{"formula": "Rb2ThCl4IBr", "sg": "Cm", "xc": "r²SCAN", "remark": "doubtful", "mean electron mass [electron masses]": 9.08}
{"formula": "Rb2TiCl2Br4", "sg": "C2/m", "xc": "PET-MAD-S 1.6+D3(BJ) (machine-learned potential)", "remark": "without LO-TO splitting", "top optical phonon [cm⁻¹]": 344}